DFT results

arsenic–tin neutral-atom pair in isolation, lowest electronic state found, relative to the separate atoms | scalar-relativistic r²SCAN (remark: not checked against measurements) | interaction energy (0.3 Å apart): 9942.0 eV | interaction energy (0.35 Å apart): 6710.2 eV | interaction energy (0.4 Å apart): 4747.4 eV | interaction energy (0.45 Å apart): 3350.7 eV | interaction energy (0.5 Å apart): 2399.1 eV | interaction energy (0.6 Å apart): 1335.7 eV
an isolated pair of neutral Fe and Te atoms, lowest electronic state found, relative to the separate atoms | scalar-relativistic MP2 (remark: not checked against measurements; less sure, as one determinant describes the pair poorly) | interaction energy (1.1 Å apart): 100.6 eV | interaction energy (1.2 Å apart): 63.74 eV